{"formula": "WMoSe4", "sg": "Cm", "xc": "rev-vdW-DF2", "average volume per atom [Å3/atom]": 21}
{"formula": "ordered Hf1.5Ti1.5CN2", "sg": "Cm, #8", "case": "point defect Pb_Ti (next to 1 C and 5 N), 1 in 9", "xc": "GGA-PBEsol", "density of states within about 0.4 eV of the Fermi energy [states/eV per atom]": 0.280}
{"formula": "Al3AsGa3P5", "sg": "Pmm2, #25", "xc": "GGA-PBE", "lattice parameter along the a axis [angstrom]": 3.923, "cell length b [angstrom]": 11.77, "c lattice constant [angstrom]": 5.532}
{"formula": "ordered Ta0.5Nb0.5As0.5P0.5", "sg": "Imm2, #44", "xc": "PET-OMAD-S (machine-learned potential)", "Hill shear modulus [GPa]": 92.35, "polycrystalline Young's modulus (Hill) [GPa]": 236.6}
{"formula": "ditantalum silicide (Ta2Si)", "sg": "I4/mcm, #140", "case": "point defect V_Ta^{0}, 24-atom cell, Ta-rich", "xc": "PET-MAD-S 1.6 (machine-learned potential)", "defect formation energy [eV]": 3.0}
{"formula": "titanium dioxide (TiO2)", "case": "(001) film, about 9 Å thick, with Se for the outermost O", "xc": "LDA", "work function [eV]": 5.5}
{"formula": "ordered Zn0.5Cd0.5Te", "sg": "P4/mmm, #123", "xc": "PET-OMAD-S (machine-learned potential)", "average volume per atom [Å3/atom]": 25}
{"formula": "MgVCrO4", "sg": "Imma", "case": "neutral Cr-on-V antisite, 28-atom cell", "xc": "optB88-vdW", "M_tot per cell [Bohr magnetons]": 3, "highest spin magnetic moment among all atomic sites [Bohr magnetons]": 2.651}
{"formula": "CuPt-type GaAs0.5Sb0.5", "case": "point defect Hg_Ga (next to 3 As and 1 Sb), 1 in 14", "xc": "r²SCAN", "remark": "doubtful", "density of states within about 0.4 eV of the Fermi energy [states/eV per atom]": 0.134}
{"formula": "Al3CuPt", "sg": "P3m1, #156", "xc": "LDA", "density of states within about 0.4 eV of the Fermi energy [states/eV per atom]": 0.211}
{"formula": "CdHgZn3S5", "sg": "R3m", "case": "Ga substituting for Zn (site 1 of 3), 16.7% Ga", "xc": "r²SCAN", "calculated HOMO-LUMO gap [eV]": 0.000}
{"formula": "FePSe3", "sg": "R-3, #148", "case": "sheet, 1 layer", "xc": "PBE+D3(BJ)", "remark": "doubtful", "formation energy [eV atom⁻¹]": -0.1}